DFT results

Q: What does r2SCAN with HSE06 band edges give for Ce on In's site in InAlP2 [P-4m2] (in the growth that favours it most, with chemical potentials relative to the elements of -3.47 eV for Ce and -0.66 eV for In) (remark: the defect may not keep this charge in a larger cell; not checked against measurements)?
A: The formation energy E_f of the defect with charge -1 for a Fermi level at the top of the valence band is 4.83 eV.

Q: What does ωB97X-D3(BJ) give for the gas-phase formation of GeH3I and AlHI2 from GeH4 and AlI3 via ligand exchange?
A: The activation entropy at 298 K and 1 bar relative to the separated reactants on the singlet surface is -137.4 J/(mol K) and the zero-point energy correction to the activation enthalpy from separated reactants (singlet pathway) is 4.3 kJ/mol.

Task: estimate the r2SCAN on r2SCAN+rVV10 geometries result for a Co atom (bonded to 4 C and Co) of intact adsorbed dicobalt hexacarbonyl tert-butylacetylene on bare Pnma-NiSi(010) (shortest cell edge along b) (coverage 0.44 per nm²) (remark: the thin slab distorts; the surface is metastable, as it has a lower form; partly dissociated, with a bond stretched by over 18%; a bond of the surface opens).
Answer: Q_Bader of Co (ground state) 0.53 e, Bader charge on Co in the core-hole state, including the charge of the hole 0.37 e and adsorbate Bader electron gain in the core-hole state (overstates charge transfer) 0.88

Task: estimate the r2SCAN+rVV10 result for selenium-site tin (Sn_Se) in ZnMgSe2 [P-4m2] (an ordered alloy) (remark: the spin is unsure; this charge state isn't settled).
Answer: Sn local moment for q = +3 (PAW sphere) 0.28 μ_B, Sn local moment for q = +1 (PAW sphere) 0.27 μ_B and Sn local moment for q = -1 (PAW sphere) 0.32 μ_B

Task: estimate the r2SCAN on r2SCAN+rVV10 geometries result for a surface Ta atom (bonded to 5 N, and to S of the adsorbate; 0.7 Å below the adsorbate-free surface's top heavy atom) beside intact adsorbed H2S on clean cubic TaN(100) in a distorted geometry (coverage 0.65 per nm²) (remark: the thin slab distorts; the surface is metastable, as it has a lower form; at best metastable, as a reacted form is lower).
Answer: Q_Bader of Ta (ground state) 1.81 e and Bader charge on Ta in the core-hole state, including the charge of the hole 1.31 e

Q: What does ωB97X-D3(BJ) give for the complex between the products HfH3Cl and HCl of the gas-phase HfH2Cl2 + H2 protolysis (singlet)?
A: The Hf–Cl separation for the bond that undergoes scission in the reaction is 2.78 Å, the Mayer bond order of the reaction's scissile Hf–Cl bond is 0.30, the internuclear distance R(H-H) of the bond that undergoes scission is 3.07 Å, the Mayer index for the H–H bond that undergoes scission is 0.00, the Hf-H internuclear distance for the bond formed in going from reactants to products is 1.85 Å and the Hf-H Mayer bond order (bond formed by the reaction) is 0.97.

Q: What does r2SCAN+rVV10 give for a single Ti adatom at a close-packed step of fcc Co(100)?
A: The step-foot site energy referenced to the terrace is -0.739 eV.

Q: What does PBEsol on r2SCAN+rVV10 geometries give for a polar orthorhombic Hf0.5Zr0.5O2(001) thin film (space group Pca2_1) with silicon-terminated CoSi2(001) top and bottom electrodes shorted together (8 cation planes thick, ordered alloy, fluorite-type CoSi2 strained to fit the film, abrupt single-domain model, polarization counted from cubic fluorite, with 1/2 O removed and 1/2 F added for each outermost cation at its top interface, polarized toward the top interface) (remark: not checked against measurements; the electrode is strained by up to 5.1%; includes any change in the interface's reconstruction)?
A: The energy change from the stoichiometric interface (relative to O2 and F2 at 0 K, uncorrected) is 0.40 eV per O replaced.

Q: What does rev-vdW-DF2 give for the band of the symmetric Mo-O stretch of O bonded to Mo and Rh (one mode per cell) at the reacting site after the step MoO2Cl2 → MoO2Cl* + Cl* on pristine Rh(111) slab (1.0 nm² cell) (remark: not checked against measurements; the product may have lower forms)?
A: The I_IR per cell (E ⊥ surface) is 1.1 km/mol.

Task: estimate the RPBE on r2SCAN geometries result for P on Ta's site in amorphous Ni50Ta50 (mean over sites) (remark: not checked against measurements; a learned potential made the glass; only 1 site gave a value; sites were chosen for an easy hop of the host's atom).
Answer: defect-pair binding energy with a neighbouring V_Ta (positive: attractive, negative: repulsive) 0.01 eV

Q: What does r2SCAN+rVV10//rev-vdW-DF2 give for the reaction AlH3(N(CH3)3)* → AlH3* + N(CH3)3* on Al-terminated Al3Ti(110) precovered with 15.0 F per nm² (1.4 nm² cell) (remark: the same calculation in rev-vdW-DF2 missed its lab check on clean surfaces' barriers; the surface itself rearranges; counts from the reactant's rearranged layer; may include a further rebuilding of the surface; it binds differently on the clean surface)?
A: The ΔE_a,app (covered − clean), with gas-phase reference states is 1.71 eV.

Task: estimate the r2SCAN+rVV10 result for a V_O–N complex near the a-SiO2/1L-MoS2 interface (1.8 Å into the amorphous SiO2 from interface 1) (remark: one site in one model; the same calculation in HSE06 missed its lab check).
Answer: ε(0/-1) − E_VBM (monolayer MoS2) 0.77 eV

Q: What does DFT (r2SCAN) give for an In atom (bonded to 6 O; 3.70 Å from the defect) at an O vacancy (charge +2; the missing O was bonded to 2 In, 1 Ga and 1 Zn; nearest metals Ga at 2.0 Å, In at 2.1 Å, Zn at 2.2 Å, In at 2.2 Å and In at 3.4 Å) in a-InGaZnO (In:Ga:Zn = 3:2:1) (remark: such values missed their lab check, which had only other elements; a learned potential made the glass)?
A: The QCC C_Q for In-115 is 245 MHz and the EFG tensor asymmetry is 0.75.

Task: estimate the r2SCAN with HSE06 band edges result for Bi on Al's site in GaAl3P4 [P-43m] (an ordered alloy, in the growth that favours it most, with chemical potentials relative to the elements of 0 eV for Bi and -1.49 eV for Al) (remark: not checked against measurements).
Answer: formation energy E_f of the defect with charge +2 for a Fermi level at the top of the valence band -0.04 eV, formation energy E_f of the defect with charge +1 for a Fermi level at the top of the valence band 0.63 eV, formation energy E_f of the defect with charge 0 for a Fermi level at the top of the valence band 1.93 eV, formation energy E_f of the defect with charge -2 for a Fermi level at the top of the valence band 7.28 eV and formation energy (E_F = E_g/2) 1.78 eV

Q: What does PBEsol ΔSCF on r2SCAN+rVV10 geometries give for a surface O atom (bonded to 2 Zr, and to Zr of the adsorbate; 0.1 Å above the adsorbate-free surface's top heavy atom) beside intact adsorbed Zr(NEtMe)4 on pristine (-111) facet of m-ZrO2 (coverage 0.75 per nm²) (remark: its lab check passed, but had no case like this)?
A: The O 1s binding energy (referenced to the vacuum level of the adsorbate-free surface, calibrated to one measured line) is 534.75 eV and the O 1s binding energy shift relative to the substrate peak is -0.59 eV.

Task: estimate the RPBE on rescaled r2SCAN geometries result for an extra Cl atom in amorphous Ta50N32O18 (in one cell, at the most stable site, with nearby atoms Ta 2.45, Ta 2.47, Ta 2.60, O 2.68, O 2.70, O 2.79, O 2.80 Å away, without zero-point energy) (remark: not checked against measurements; a cell of the glass isn't fully settled; a most stable site has a host atom moved to another place, and a lower one may have been missed; a learned potential made the glass).
Answer: incorporation energy per atom at the most stable site (Cl2 gas reference) -1.03 eV